{"compound": "rhombohedral Mg₂Pt₃Si", "space_group": "R3̄m", "system": "neutral platinum-on-magnesium antisite, 24-atom supercell, referenced to the pure elements", "method": "vdW-DF3-opt2", "E_form [eV]": 1.23}
{"compound": "(001)-oriented orthorhombic Li₉BiSb₂ surface", "space_group": "Immm", "system": "13.9 Å thick film", "method": "LAK", "remark": "doubtful: it includes the strain energy of another functional's geometry", "γ_surf [J m-2]": 0.47}
{"compound": "Ti2Ag", "space_group": "I4/mmm", "system": "Bi substituting for Ag, 1 in 9", "method": "rev-vdW-DF2", "substitutional energy [eV]": 0.39}
{"compound": "(001)-oriented cubic TaSi surface", "space_group": "P2₁3", "system": "7.5 Å thick film", "method": "HSE06 hybrid DFT", "mean density of states in a window of roughly ±0.2 eV centred on E_F [states/eV per atom]": 0.274}
{"compound": "V5Ga2C3", "space_group": "R-3m", "system": "neutral V-on-Ga antisite, 40-atom cell, from the pure elements", "method": "r²SCAN+SOC", "remark": "doubtful: it includes the strain energy of another functional's geometry", "E_form [eV]": 1.03}
{"compound": "(101)-oriented tetragonal Th₂Ge surface", "space_group": "I4/mcm", "system": "9.3 Å thick film", "method": "DFT (PBEsol)", "electron work function [eV]": 3.14}
{"compound": "(100)-oriented tetragonal BaCu₂Sb₂ surface", "space_group": "P4/nmm", "system": "9.3 Å thick film", "method": "DFT (PBEsol)", "electron work function [eV]": 3.88}
{"compound": "6H-BaRuO₃", "method": "HSE06 hybrid DFT", "formation energy from the elements [eV/atom]": -1.76}
{"compound": "Bi2InFeO6", "space_group": "R3", "system": "neutral Bi vacancy (site 1 of 2), 30-atom cell", "method": "r2SCAN meta-GGA", "net μ_spin per cell [μB]": 12, "largest atomic spin magnetic moment [μB]": 4.048}
{"compound": "Ti3CN2", "space_group": "P4/nmm", "method": "DFT (PBEsol)", "remark": "without LO-TO splitting", "highest-frequency Γ mode without LO–TO splitting [cm⁻¹]": 633}
{"compound": "(101̄0)-oriented rhombohedral MgHfAs₂ surface", "space_group": "R3̄m", "system": "4.4 Å thick film", "method": "DFT (PBEsol)", "mean density of states in a window of roughly ±0.2 eV centred on E_F [states/eV per atom]": 0.366}
{"compound": "monoclinic Ag₂CO₃", "system": "nickel dopant on a carbon site, 1 out of 6", "method": "SOGGA11", "remark": "doubtful: it includes the strain energy of another functional's geometry", "substitutional energy [eV]": 4.24}
{"compound": "Ca5PdAu4", "space_group": "P4/mmm", "system": "(110) surface, 7.5 Å film", "method": "r2SCAN meta-GGA", "mean density of states in a window of roughly ±0.2 eV centred on E_F [states/eV per atom]": 0.564}
{"compound": "(001)-oriented orthorhombic Ti₅Ni₆Al surface", "space_group": "Immm", "system": "17.9 Å thick film", "method": "r2SCAN meta-GGA", "average nearest-neighbor distance [Å]": 2.495, "height difference between the highest and lowest nuclei in the film [Å]": 16.32, "shortest interatomic distance [Å]": 2.410}
{"compound": "tetragonal CoPt₂", "space_group": "I4/mmm", "method": "EAM (force field)", "average volume per atom [Å^3/atom]": 13.6}
{"compound": "(100)-oriented monoclinic Mn₂Fe surface", "space_group": "C2/m", "system": "13.0 Å thick film", "method": "DFT (PBEsol)", "remark": "doubtful", "γ_surf [J m-2]": 3.66}
{"compound": "monoclinic Ti₃Bi", "space_group": "C2", "method": "r2SCAN meta-GGA", "mean density of states in a window of roughly ±0.4 eV centred on E_F [states/eV per atom]": 0.977}
{"compound": "tetragonal Ti₂WAl", "space_group": "P4/mmm", "method": "DFT (PBEsol)", "average volume per atom [Å^3/atom]": 15.8}
{"compound": "cubic ordered Sc₂Cd₀.₅Zn₀.₅O₄", "space_group": "F4̄3m", "system": "neutral zinc-on-scandium antisite, 28 atoms per supercell", "method": "optB86b-vdW", "net μ_spin per cell [μB]": 0.999, "largest atomic spin magnetic moment [μB]": 0.128}
{"compound": "hexagonal ordered Hf₀.₅Zr₀.₅NbN₂", "space_group": "P6̄m2", "system": "neutral vacant nitrogen site (next to 3 Nb and 3 Zr), 32-atom supercell, referenced to the pure elements", "method": "DFT (PBEsol)", "E_form [eV]": 3.19}
{"compound": "triclinic ordered Cd₀.₂Hg₀.₈Se₀.₂Te₀.₈", "space_group": "P1", "method": "DFT-LDA", "remark": "doubtful: it includes the strain energy of another functional's geometry", "formation energy from the elements [eV/atom]": -0.20}
{"compound": "(001)-oriented tetragonal TiTa surface", "space_group": "P4/nmm", "system": "12.9 Å thick film", "method": "DFT (PBEsol)", "mean density of states in a window of roughly ±0.2 eV centred on E_F [states/eV per atom]": 1.574}
{"compound": "(112̄0)-oriented trigonal BaBePH surface", "space_group": "P3m1", "system": "13.9 Å thick film", "method": "rVV10+SOC", "γ_surf [J m-2]": 0.69}
{"compound": "orthorhombic TiCoNiCu", "space_group": "Pmmm", "system": "platinum dopant on a nickel site, 1 out of 8", "method": "HSE06 hybrid DFT", "substitutional energy [eV]": -0.96}
{"compound": "cubic Ti₆PdBi", "space_group": "Pm3̄", "method": "MS-PBEl", "mean density of states in a window of roughly ±0.4 eV centred on E_F [states/eV per atom]": 1.065}
{"compound": "AuCuIn", "system": "(001) film, about 14 Å thick, orientation given in the ordered crystal's axes, with tin in place of the outermost indium", "method": "HSE06 hybrid DFT", "calculated energy gap [eV]": 0.00}
{"compound": "trigonal Zr₁₂ON₃", "space_group": "P312", "method": "MACE-MPA-0 (machine-learned potential)", "formation energy from the elements [eV/atom]": -1.05}
{"compound": "tetragonal Fe₅Ni₄", "space_group": "I4/mmm", "system": "cobalt dopant on an iron site (next to 4 Fe and 8 Ni), 1 out of 15", "method": "PBEsol+DMFT", "largest lasting magnetic moment of any d shell in the paramagnetic regime [μB]": 2.167, "largest instantaneous d-shell magnetic moment [μB]": 2.560}
{"compound": "trigonal Sn₂AgAu₃In₂Bi₂", "space_group": "P3m1", "method": "vdW-DF3-opt2", "remark": "doubtful: it includes the strain energy of another functional's geometry", "ΔE_mix vs. P3m1 SnAu₂InBi and P3m1 SnAg₂InBi [meV/atom]": 8.404}
{"compound": "Y3Sc2InN6", "space_group": "Cmmm", "system": "(010) surface, 14.2 Å film", "method": "r²SCAN+D3(BJ)-ATM", "calculated lowest direct bandgap [eV]": 0.704}
{"compound": "rutile (TiO₂)", "system": "(001) facet, 7.4 Å thick film", "method": "HSE06 hybrid DFT", "calculated energy gap [eV]": 3.12, "lab value": "bulk TiO2 (rutile, P42/mnm): band gap 3.0 eV"}
{"compound": "Cu2MnGaSe4", "space_group": "I-42m", "system": "neutral Mn vacancy, 32-atom cell", "method": "DFT (PBEsol)", "mean density of states in a window of roughly ±0.4 eV centred on E_F [states/eV per atom]": 0.497, "spin polarization near the Fermi level [%]": 33.04, "net μ_spin per cell [μB]": 10.27, "largest atomic spin magnetic moment [μB]": 3.827}